Simulation summary

r²SCAN+rVV10 shifted to the HSE06 gap predicts that Cs₂PbPuSe₄ (space group #10) has a refractive index at 589 nm in a direction 30° from the a axis of 2.56, a refractive index (589 nm, 47° from c) of 2.58 and a refractive index nb at 589 nm of 2.65.
r²SCAN+U shifted to the HSE06 gap predicts that CaCoTe₂O₈ (space group #65) has an index of refraction for a-polarized light (589 nm) of 2.16, a refractive index nb at 589 nm of 1.96 and a refractive index along the c axis at 589 nm of 2.13.
r²SCAN+U shifted to the HSE06 gap predicts that NiTi₂(PO₄)₃ (space group #167) has a refractive index for 589 nm light polarised normal to the c axis of 1.88 and a refractive index along the c axis at 589 nm of 1.54.
r²SCAN shifted to the HSE06 gap predicts that Ca₂Te₃O₈ (space group #2) has a refractive index at 589 nm in a direction 43° from the a axis of 1.94, a refractive index (589 nm, 45° from c) of 1.96 and a refractive index at 589 nm in a direction 52° from the a axis of 2.12.
r²SCAN shifted to the HSE06 gap gives Na₃ErTm₂S₆ (space group #12) an index of refraction at 589 nm for light polarized perpendicular to the ab-plane of 2.21, a refractive index nb at 589 nm of 2.35 and an index of refraction for a-polarized light (589 nm) of 2.35.
r²SCAN shifted to the HSE06 gap predicts that ZnSnSi₄O₁₀ (space group #130) has a refractive index for 589 nm light polarised normal to the c axis of 1.80 and a refractive index along the c axis at 589 nm of 1.75.
r²SCAN+U shifted to the HSE06 gap predicts that CrW₃(PO₄)₆ (space group #1) has a refractive index at 589 nm in a direction 56° from the a axis of 1.81, a refractive index at 589 nm in a direction 41° from the a axis of 1.84 and a refractive index at 589 nm for light polarized at 29° to b of 1.89.
r²SCAN+rVV10 shifted to the HSE06 gap gives NbHSe₂ (space group #160) a refractive index for 589 nm light polarised normal to the c axis of 3.91 and a refractive index along the c axis at 589 nm of 3.42.
r²SCAN shifted to the HSE06 gap + SOC predicts that Ag₂BiF₅ (space group #62) has an index of refraction for a-polarized light (589 nm) of 1.88, a refractive index nb at 589 nm of 1.86 and a refractive index along the c axis at 589 nm of 1.88.
r²SCAN shifted to the HSE06 gap predicts that SrGa₂P₂ (space group #166) has a refractive index for 589 nm light polarised normal to the c axis of 3.66 and a refractive index along the c axis at 589 nm of 4.04.
r²SCAN+rVV10 shifted to the HSE06 gap gives Li₂PbSnCl₈ (space group #2) a refractive index at 589 nm for light polarized at 28° to b of 1.85, a refractive index (589 nm, 34° from c) of 1.91 and a refractive index at 589 nm in a direction 44° from the a axis of 1.94.
r²SCAN+rVV10 shifted to the HSE06 gap gives Rb₂CuCl₃ (space group #62) an index of refraction for a-polarized light (589 nm) of 1.69, a refractive index nb at 589 nm of 1.72 and a refractive index along the c axis at 589 nm of 1.69.